In(NMe2)3 adsorbed on bare Cu(111), not dissociated, surface concentration 0.67E14 cm-2 | vdW-DF2 | shortest bond from adsorbate In to surface Cu 2.57 Å